[DFT (PBEsol)] orthorhombic Pd₂Sn: ΔE_f = -0.57 eV per atom
[DFT (PBEsol)] orthorhombic In₃Ga₂ScN₆ (space group Pmm2): ΔE_f = -0.47 eV per atom
[mBEEF] monoclinic YLuGe₂O₇ (space group C2): ΔE_f = -2.91 eV per atom
[vdW-DF-C09] SrLa3MgIn3 (space group R3m) (remark: doubtful: it includes the strain energy of another functional's geometry): ΔE_f = -0.41 eV per atom
[DFT (PBEsol)] orthorhombic Ca₃MgSO₃ (space group Amm2): ΔE_f = -2.57 eV per atom
[r2SCAN+D3(BJ)] Ta5Nb4 (space group Fmmm): ΔE_f = 0.00 eV per atom
[rVV10] monoclinic Ti₂Sn₃S₄Se₆ (space group Cm): ΔE_f = -0.68 eV per atom
[SCAN+rVV10] monoclinic MgZr₃Sc₃Sn (space group Pm): ΔE_f = -0.21 eV per atom
[revTPSS] tetragonal Hf₂SiGeO₈ (space group I4̄m2): ΔE_f = -2.93 eV per atom
[r2SCAN+D3(BJ)-ATM] Ba5SrS6 (space group C2/m): ΔE_f = -2.51 eV per atom
[DFT (PBEsol)] tetragonal Mn₄AlZn₃ (space group I4/mmm): ΔE_f = 0.01 eV per atom
[AM05] tetragonal MgAuZn₂ (space group I4̄m2): ΔE_f = -0.23 eV per atom
[DFT (r2SCAN)] triclinic KInIBr₂ (space group P1): ΔE_f = -1.36 eV per atom
[DFT (r2SCAN)] tetragonal Zr₅Rh₄Cu (space group P4/mmm): ΔE_f = -0.68 eV per atom
[vdW-DF-C09] Mg2MnCl6 (space group C2/m) (remark: doubtful: it includes the strain energy of another functional's geometry): ΔE_f = -1.89 eV per atom
[DFT (r2SCAN)] orthorhombic Fe₄RuCoAl₆ (space group Cmmm): ΔE_f = -0.33 eV per atom
[OFR2] orthorhombic Li₂CdLa₃Pd₃ (space group Amm2) (remark: doubtful: it includes the strain energy of another functional's geometry): ΔE_f = -0.59 eV per atom
[DFT (r2SCAN)] triclinic TlSbS₂: ΔE_f = -0.44 eV per atom
[SevenNet-l3i5 (machine-learned potential)] monoclinic LaIrO₅ (space group C2/c): ΔE_f = -1.52 eV per atom
[r2SCAN+rVV10] tetragonal Ta₂MoMnRu₂ (space group I4mm) (remark: doubtful: it includes the strain energy of another functional's geometry): ΔE_f = -0.11 eV per atom
[DFT (r2SCAN)] tetragonal FeNi₂W (space group P4/mmm): ΔE_f = 0.16 eV per atom
[DFT (PBEsol)] Sr-åkermanite (Sr₂MgSi₂O₇): ΔE_f = -3.09 eV per atom [experimental value: formation enthalpy = -921.74 kcal/mol (298 K)]
[DFT (PBEsol)] orthorhombic Rb₂NiS₂ (space group Immm): ΔE_f = -0.86 eV per atom
[PET-OMat-S (machine-learned potential)] rhombohedral Al₄Ti₃C₆ (space group R3̄m): ΔE_f = -0.40 eV per atom